[SevenNet-0 (machine-learned potential)] Mg4RhCu2Ag intermetallic [R-3m]: frequency of the lowest Γ-point optical mode (negative values denote imaginary frequencies) = 62.13 cm⁻¹
[r²SCAN] MgGeTeO6 [P312]: calculated smallest valence-to-conduction band gap at the same k-point = 3.619 eV